First-principles data

When an ordered monolayer of the thiol C11H24OS (R-SH → RS* + H*, R = 11-hydroxyundecyl, H* on a surface anion) on clean (0001) facet of α-phase Al$_2$O$_3$ (packing density 2.56 molecules/nm², 1 per supercell) is calculated with rev-vdW-DF2, the number of gauche bonds in the tails is 0 per cell, the mean number of bonds to the surface is 1 per molecule and the bond length from the molecule's S to the surface's Al is 2.21 Å.
When the reaction Mo(CO)6 → Mo(CO)5* + CO at a full inhibitor layer of 1,2,4-triazole (bound by triazole + OH* → C2H2N3* + H2O; 3.4 per nm²), less one molecule per cell, on amorphous SiO$_2$ surface with an OH density of 4.1 nm⁻² (in-plane cell area 1.45 nm², pressure of the gas 10 Pa) is calculated with transition-state theory on optB88-vdW//r2SCAN+rVV10 (remark: not checked against measurements; one patch of a glass that a learned potential made; the slab has a lower form; with estimated vibrations), the log10 of the net rate per site in s⁻¹, ignoring competing reactions (150 °C) is -11.0, the log10 of the net rate per site in s⁻¹, ignoring competing reactions (250 °C) is -9.0 and the log10 of the net rate per site in s⁻¹, ignoring competing reactions (350 °C) is -7.6.
When the reaction Hf(N(CH3)2)2(NH)* → Hf(HN(CH3)2)(N(CH3)2)N* on Hf/N-terminated HfN(100) is calculated with optB88-vdW//rev-vdW-DF2 (remark: this method puts whole depositions too far uphill; the program warned about an electronic state), the reaction energy (each species adsorbed separately) is 1.21 eV.
When Nb-substituted 2H-MoSe$_2$ (P63/mmc, 12.5% of the Mo sublattice, 2.0×10²¹ dopants/cm³) (bulk layered compound, periodic impurities in the neutral charge state, lattice vectors from r2SCAN+rVV10 before doping, SOC off) is calculated with r2SCAN on r2SCAN+rVV10 geometries (remark: not checked against measurements), the energy of the conduction valley at 0.25 of the way from K to H relative to the band edge (undoped host) is 0.179 eV, the change on doping in the energy of the conduction valley at 0.25 of the way from K to H relative to the band edge is 0.032 eV, the depth of the valence valley at K below the valence band edge (undoped host) is 0.323 eV and the change on doping in the depth of the valence valley at K below the valence band edge is 0.047 eV.